Relaxed structures from a DFT study of Li on Zn's site next to interstitial Li in ZnO (P63mc)

They can include metastable forms, forms that only their symmetry keeps from distorting, and reference structures, such as a clean host or a free molecule. Many lattices were held, and may come from another functional. Learned potentials proposed many of the starting structures, and made any amorphous part.

A supercell with the defect (2 Li, 36 O and 35 Zn atoms), relaxed in r2SCAN:
73
Lattice="1.6177 -8.4059 -5.2115 -1.6177 8.4059 -5.2115 9.7063 0 -5.2115" pbc="T T T"
O 8.073 -0.891 -13.691
Zn 9.699 -1.829 -13.044
Zn 8.123 0.955 -12.916
O 8.088 -4.547 -11.181
O 6.459 -1.85 -11.064
O 9.714 -1.851 -11.068
O 8.13 6.522 -11.09
O 6.471 3.735 -11.033
O 4.831 0.942 -10.944
O 8.109 0.94 -10.948
Zn 4.834 4.67 -10.47
Zn 8.117 4.652 -10.476
Zn 6.505 -3.746 -10.438
Zn 9.677 -3.749 -10.449
Zn 8.087 -0.958 -10.422
Zn 1.636 -0.927 -10.435
Zn 4.85 -0.949 -10.404
Zn 3.184 1.882 -10.4
Zn 6.471 1.879 -10.358
O 9.7 -3.757 -8.465
O 3.229 -3.747 -8.465
O 6.481 -3.748 -8.453
O 1.621 -0.913 -8.459
O 1.621 4.682 -8.452
O 4.802 4.725 -8.497
O 8.134 4.724 -8.504
O 4.845 -0.96 -8.428
O 8.093 -0.961 -8.443
O 0.001 1.857 -8.437
O 3.233 1.885 -8.426
O 8.087 -6.601 -8.266
O 6.47 1.91 -8.334
Zn 9.728 -1.895 -7.857
Zn 6.468 3.897 -7.929
Zn 1.609 -4.664 -7.811
Zn 4.852 -4.669 -7.84
Zn 8.089 -4.725 -7.842
Zn 3.208 -1.891 -7.838
Zn 6.474 -1.89 -7.82
Zn 1.621 0.945 -7.803
Zn 4.811 0.898 -7.822
Zn 8.126 0.892 -7.825
Zn 0.005 3.732 -7.845
Zn 3.238 3.754 -7.804
Zn 1.637 6.553 -7.838
Zn 4.839 6.574 -7.826
Zn 6.431 -7.447 -7.701
Li 6.472 2.066 -6.264
O 4.835 -4.674 -5.86
O 3.198 -1.901 -5.86
O 0.026 3.718 -5.866
O 1.627 6.534 -5.857
O 3.192 -7.462 -5.826
O 1.598 -4.696 -5.839
O 6.469 -1.857 -5.842
O 1.674 0.946 -5.826
O 4.959 0.921 -5.825
O 7.981 0.914 -5.826
O 3.255 3.724 -5.832
Zn 4.791 -0.975 -5.269
Zn 8.149 -0.981 -5.268
Zn 1.514 -6.572 -5.209
Zn 3.21 -3.767 -5.216
Zn 1.611 -0.921 -5.215
Zn 3.341 1.848 -5.205
Zn 0.055 1.871 -5.191
Zn 1.634 4.659 -5.231
Li 6.471 0.827 -4.575
O 4.857 -0.878 -3.272
O 1.626 -0.926 -3.24
O 0.002 1.872 -3.217
O 3.232 1.862 -3.222
Zn 1.619 0.938 -2.592

A supercell with the defect (2 Li, 36 O and 35 Zn atoms), relaxed in HSE06:
73
Lattice="1.6177 -8.4059 -5.2115 -1.6177 8.4059 -5.2115 9.7063 0 -5.2115" pbc="T T T"
O 8.078 -0.901 -13.683
Zn 9.705 -1.835 -13.04
Zn 8.122 0.945 -12.921
O 8.088 -4.562 -11.181
O 6.459 -1.854 -11.061
O 9.714 -1.855 -11.064
O 8.117 6.533 -11.083
O 6.472 3.737 -11.028
O 4.831 0.939 -10.945
O 8.111 0.937 -10.95
Zn 4.833 4.671 -10.468
Zn 8.115 4.662 -10.474
Zn 6.506 -3.752 -10.443
Zn 9.674 -3.754 -10.449
Zn 4.849 -0.952 -10.407
Zn 8.087 -0.96 -10.422
Zn 1.63 -0.926 -10.432
Zn 3.186 1.881 -10.403
Zn 6.473 1.878 -10.369
O 6.482 -3.751 -8.455
O 9.699 -3.757 -8.462
O 3.232 -3.746 -8.461
O 1.624 -0.917 -8.454
O 1.618 4.677 -8.451
O 4.804 4.721 -8.495
O 8.135 4.72 -8.501
O 4.846 -0.961 -8.43
O 8.092 -0.961 -8.443
O -0.001 1.854 -8.436
O 3.232 1.881 -8.427
O 8.088 -6.601 -8.253
O 6.471 1.908 -8.341
Zn 9.723 -1.895 -7.85
Zn 6.47 3.896 -7.93
Zn 1.612 -4.666 -7.813
Zn 4.853 -4.673 -7.841
Zn 8.089 -4.723 -7.836
Zn 3.213 -1.89 -7.831
Zn 6.474 -1.892 -7.823
Zn 1.62 0.943 -7.804
Zn 4.812 0.897 -7.83
Zn 8.128 0.891 -7.832
Zn 0.002 3.73 -7.843
Zn 3.237 3.75 -7.807
Zn 1.63 6.547 -7.836
Zn 4.839 6.573 -7.827
Zn 6.435 -7.457 -7.705
Li 6.474 2.065 -6.309
O 4.835 -4.675 -5.859
O 3.21 -1.891 -5.852
O 0.022 3.722 -5.862
O 1.622 6.535 -5.853
O 3.192 -7.462 -5.826
O 1.6 -4.691 -5.839
O 6.469 -1.859 -5.844
O 1.67 0.944 -5.825
O 4.962 0.933 -5.83
O 7.979 0.928 -5.83
O 3.252 3.725 -5.834
Zn 4.807 -0.959 -5.261
Zn 8.132 -0.965 -5.259
Zn 1.52 -6.565 -5.21
Zn 3.213 -3.76 -5.217
Zn 1.613 -0.925 -5.214
Zn 0.052 1.872 -5.193
Zn 3.336 1.85 -5.207
Zn 1.633 4.66 -5.229
Li 6.47 0.926 -4.603
O 4.85 -0.888 -3.263
O 1.622 -0.93 -3.237
O 0.005 1.87 -3.217
O 3.236 1.858 -3.222
Zn 1.621 0.935 -2.594

A supercell with the defect (2 Li, 36 O and 35 Zn atoms), relaxed in PBEsol:
73
Lattice="1.6177 -8.4059 -5.2115 -1.6177 8.4059 -5.2115 9.7063 0 -5.2115" pbc="T T T"
O 8.069 -0.888 -13.696
Zn 9.695 -1.828 -13.045
Zn 8.123 0.96 -12.918
O 8.087 -4.533 -11.179
O 6.458 -1.845 -11.065
O 9.712 -1.846 -11.07
O 8.137 6.519 -11.092
O 8.108 0.944 -10.951
O 6.472 3.737 -11.038
O 4.832 0.946 -10.946
Zn 4.836 4.67 -10.47
Zn 8.118 4.65 -10.474
Zn 6.503 -3.738 -10.438
Zn 9.677 -3.742 -10.45
Zn 8.085 -0.953 -10.421
Zn 1.64 -0.925 -10.435
Zn 4.85 -0.943 -10.404
Zn 3.185 1.884 -10.399
Zn 6.472 1.884 -10.357
O 9.701 -3.757 -8.466
O 3.228 -3.748 -8.466
O 6.48 -3.747 -8.454
O 1.619 -0.914 -8.46
O 1.623 4.682 -8.452
O 4.803 4.722 -8.498
O 8.133 4.724 -8.503
O 4.845 -0.96 -8.429
O 8.094 -0.96 -8.443
O 0.003 1.859 -8.438
O 3.234 1.882 -8.426
O 8.087 -6.599 -8.278
O 6.47 1.91 -8.336
Zn 9.73 -1.895 -7.858
Zn 6.469 3.895 -7.924
Zn 1.608 -4.665 -7.811
Zn 4.851 -4.669 -7.84
Zn 8.09 -4.726 -7.846
Zn 3.207 -1.891 -7.84
Zn 6.474 -1.889 -7.82
Zn 1.62 0.944 -7.801
Zn 4.814 0.899 -7.817
Zn 8.123 0.892 -7.819
Zn 0.006 3.734 -7.842
Zn 3.239 3.75 -7.803
Zn 1.642 6.556 -7.839
Zn 4.84 6.57 -7.826
Zn 6.432 -7.442 -7.701
Li 6.472 2.072 -6.224
O 4.835 -4.673 -5.86
O 3.191 -1.907 -5.862
O 0.028 3.719 -5.864
O 1.63 6.535 -5.859
O 3.194 -7.46 -5.826
O 1.595 -4.697 -5.839
O 6.469 -1.856 -5.841
O 1.672 0.948 -5.826
O 4.954 0.914 -5.821
O 7.985 0.909 -5.822
O 3.257 3.723 -5.832
Zn 4.781 -0.983 -5.274
Zn 8.158 -0.988 -5.273
Zn 1.515 -6.573 -5.208
Zn 3.208 -3.772 -5.214
Zn 1.608 -0.92 -5.216
Zn 3.34 1.847 -5.204
Zn 0.053 1.871 -5.189
Zn 1.637 4.661 -5.231
Li 6.467 0.763 -4.552
O 4.861 -0.875 -3.276
O 1.629 -0.926 -3.241
O 0 1.87 -3.215
O 3.231 1.862 -3.223
Zn 1.618 0.937 -2.591

A supercell with the defect (2 Li, 36 O and 35 Zn atoms), relaxed in RPBE:
73
Lattice="1.6177 -8.4059 -5.2115 -1.6177 8.4059 -5.2115 9.7063 0 -5.2115" pbc="T T T"
O 8.02 -0.86 -13.742
Zn 9.64 -1.823 -13.069
Zn 8.121 1.014 -12.992
O 8.077 -4.578 -11.089
O 9.676 -1.829 -11.087
O 6.468 3.735 -11.112
O 8.199 6.475 -11.119
O 6.457 -1.83 -11.05
O 4.841 0.957 -11.03
O 8.099 0.957 -11.033
Zn 9.691 -3.718 -10.471
Zn 1.669 -0.918 -10.451
Zn 8.101 4.615 -10.455
Zn 4.864 4.679 -10.456
Zn 6.481 -3.716 -10.426
Zn 4.86 -0.9 -10.38
Zn 8.073 -0.908 -10.4
Zn 3.211 1.881 -10.4
Zn 6.47 1.889 -10.408
O 8.088 -6.585 -8.532
O 3.213 -3.74 -8.482
O 9.714 -3.749 -8.484
O 1.579 -0.912 -8.475
O 4.848 4.681 -8.48
O 8.075 4.711 -8.484
O 6.469 -3.725 -8.44
O 4.84 -0.923 -8.401
O 8.099 -0.921 -8.419
O 0.033 1.892 -8.447
O 3.272 1.859 -8.423
O 6.47 1.884 -8.441
O 1.646 4.705 -8.449
Zn 8.092 -4.727 -7.902
Zn 3.186 -1.874 -7.88
Zn 9.743 -1.882 -7.891
Zn 1.689 6.591 -7.853
Zn 6.443 -7.395 -7.777
Zn 1.588 -4.658 -7.836
Zn 4.835 -4.645 -7.828
Zn 6.476 -1.865 -7.803
Zn 1.637 0.948 -7.811
Zn 3.251 3.735 -7.818
Zn 0.021 3.764 -7.834
Zn 6.469 3.757 -7.815
Zn 4.852 6.516 -7.803
Zn 4.89 0.95 -7.715
Zn 8.05 0.945 -7.72
O 1.588 -4.704 -5.858
O 3.129 -1.943 -5.896
O 0.028 3.714 -5.856
O 1.664 6.549 -5.869
O 3.203 -7.45 -5.83
O 4.85 -4.663 -5.846
O 6.474 -1.828 -5.809
O 1.668 0.954 -5.831
O 3.259 3.723 -5.842
O 4.973 0.897 -5.744
O 7.965 0.895 -5.748
Zn 4.702 -1.02 -5.341
Zn 8.243 -1.018 -5.337
Li 6.469 2.101 -5.337
Zn 1.64 4.668 -5.25
Zn 1.517 -6.577 -5.216
Zn 3.2 -3.798 -5.212
Zn 1.58 -0.912 -5.23
Zn 3.338 1.847 -5.209
Zn 0.036 1.86 -5.187
Li 6.47 0.23 -4.371
O 1.656 -0.915 -3.253
O 4.922 -0.86 -3.323
O -0.042 1.861 -3.211
O 3.207 1.89 -3.228
Zn 1.596 0.952 -2.599
